Crystal; Symmetry; Theory; Result
Ag2TeI6; R-3; rVV10; "single-crystal elastic constant C13 15.06 GPa; single-crystal elastic constant C33 27.66 GPa; single-crystal elastic constant C44 7.68 GPa; Voigt-Reuss-Hill Poisson ratio ν_VRH 0.332"
Li4BaSb2; R-3m; DFT-PBEsol; "single-crystal elastic constant C13 9.98 GPa; single-crystal elastic constant C33 67.84 GPa; single-crystal elastic constant C44 18.34 GPa; Voigt-Reuss-Hill Poisson ratio ν_VRH 0.188; polycrystalline longitudinal sound velocity 3.966 km s⁻¹; polycrystalline shear wave velocity 2.458 km s⁻¹"
MgZn4S3Se2; R3m; DFT-PBEsol; "single-crystal elastic constant C13 41.15 GPa; single-crystal elastic constant C33 126.5 GPa; single-crystal elastic constant C44 21.42 GPa; Voigt-Reuss-Hill Poisson ratio ν_VRH 0.323; polycrystalline longitudinal sound velocity 4.933 km s⁻¹; polycrystalline shear wave velocity 2.524 km s⁻¹"
GeSi9; I-4; GFN1-xTB (tight binding); "single-crystal elastic constant C13 59.99 GPa; single-crystal elastic constant C33 126.7 GPa; single-crystal elastic constant C44 56.01 GPa; Voigt-Reuss-Hill Poisson ratio ν_VRH 0.267; Vickers hardness predicted by an empirical model 6.864 GPa; polycrystalline longitudinal sound velocity 7.666 km s⁻¹"
MgAgZn₂; No. 139; DFT-PBEsol; "single-crystal elastic constant C13 70.56 GPa; single-crystal elastic constant C33 97.55 GPa; single-crystal elastic constant C44 47.41 GPa; unscreened plasma energy averaged over polarisation directions 7.406 eV; intraband plasma frequency ωp (E ∥ ab) 8.020 eV; intraband plasma energy for polarisation parallel to the c axis 5.992 eV"
Ca₂MgO₃; No. 164; DFT (LDA); "single-crystal elastic constant C13 78.76 GPa; single-crystal elastic constant C33 273.9 GPa; single-crystal elastic constant C44 97.27 GPa; Voigt-Reuss-Hill Poisson ratio ν_VRH 0.236; polycrystalline longitudinal sound velocity 8.483 km s⁻¹; polycrystalline shear wave velocity 4.985 km s⁻¹"
Ca₄AsSbO; No. 107; DFT-PBEsol; "single-crystal elastic constant C13 27.80 GPa; single-crystal elastic constant C33 86.92 GPa; single-crystal elastic constant C44 33.55 GPa; Voigt-Reuss-Hill Poisson ratio ν_VRH 0.218; polycrystalline longitudinal sound velocity 5.260 km s⁻¹; polycrystalline shear wave velocity 3.160 km s⁻¹"
KTlPb₂Br₆; No. 146; DFT-PBEsol; "single-crystal elastic constant C13 17.79 GPa; single-crystal elastic constant C33 20.39 GPa; single-crystal elastic constant C44 7.30 GPa; Voigt-Reuss-Hill Poisson ratio ν_VRH 0.390; polycrystalline longitudinal sound velocity 2.308 km s⁻¹; polycrystalline shear wave velocity 0.979 km s⁻¹"
RuPtAl₂; No. 123; optB88-vdW; "single-crystal elastic constant C13 142.5 GPa; single-crystal elastic constant C33 305.0 GPa; single-crystal elastic constant C44 103.6 GPa; Voigt-Reuss-Hill Poisson ratio ν_VRH 0.280; polycrystalline longitudinal sound velocity 5.715 km s⁻¹; polycrystalline shear wave velocity 3.158 km s⁻¹"
Hf₂NbGa; No. 123; DFT-PBEsol; "single-crystal elastic constant C13 98.20 GPa; single-crystal elastic constant C33 168.9 GPa; single-crystal elastic constant C44 69.12 GPa; unscreened plasma energy averaged over polarisation directions 4.749 eV; intraband plasma frequency ωp (E ∥ ab) 5.411 eV; mean ρ0 × λ over crystal directions 9.239 10⁻¹⁶ Ω m²"
Mg3HgZn4Se8; P3m1; DFT-PBEsol; "single-crystal elastic constant C13 36.96 GPa; single-crystal elastic constant C33 97.85 GPa; single-crystal elastic constant C44 15.38 GPa; Voigt-Reuss-Hill Poisson ratio ν_VRH 0.345; polycrystalline longitudinal sound velocity 4.029 km s⁻¹; polycrystalline shear wave velocity 1.958 km s⁻¹"
CaSr₃S₄; No. 123; DFT-PBEsol; "single-crystal elastic constant C13 19.62 GPa; single-crystal elastic constant C33 126.4 GPa; single-crystal elastic constant C44 27.25 GPa; Voigt-Reuss-Hill Poisson ratio ν_VRH 0.233; polycrystalline longitudinal sound velocity 5.430 km s⁻¹; polycrystalline shear wave velocity 3.203 km s⁻¹"